First-principles data

When the (110) face of L21 ScPd2In (9.2 Å thick) is calculated with r²SCAN+SOC, the electronic DOS in a window of about ±0.2 eV centered on the Fermi energy is 0.451 states/eV per atom.

We ran DFT (PBEsol) on the (100) face of Al1 Ni1 Rh1 Y2 (space group Imm2) (6.2 Å thick) and found that its electronic DOS in a window of about ±0.2 eV centered on the Fermi energy is 0.711 states/eV per atom.

When FeIr5 (space group Cm) is calculated with HSE12s, the electronic DOS in a window of about ±0.2 eV centered on the Fermi energy is 0.631 states/eV per atom, the degree of spin polarisation around EF is 4.97 % and the largest local magnetic moment (spin contribution) is 3.852 μ_B.

We ran DFT (PBEsol) on the (100) face of Pt1 Si2 Ti1 (space group Pmn21) (8.0 Å thick) and found that its electronic DOS in a window of about ±0.2 eV centered on the Fermi energy is 0.510 states/eV per atom.

We ran hybrid DFT (HSE06) on the (100) surface of FrVTe2 (space group C2/c) (11.3 Å film) and found that its electronic DOS in a window of about ±0.2 eV centered on the Fermi energy is 0.189 states/eV per atom, its degree of spin polarisation around EF is 99.99 % and its largest local magnetic moment (spin contribution) is 2.220 μ_B.

We ran DFT (PBEsol) on the (10-10) face of Ir3 Y2 Zr1 (space group P63/mmc) (9.8 Å thick) and found that its electronic DOS in a window of about ±0.2 eV centered on the Fermi energy is 0.697 states/eV per atom.

When the (010) face of Cu1 Nb1 Sn1 (space group Pnma) (5.8 Å thick) is calculated with hybrid DFT (HSE06), the electronic DOS in a window of about ±0.2 eV centered on the Fermi energy is 0.366 states/eV per atom.

When a (110) film of PtPdCu2 (about 8 Å thick) is calculated with DFT-LDA, the electronic DOS in a window of about ±0.2 eV centered on the Fermi energy is 1.475 states/eV per atom.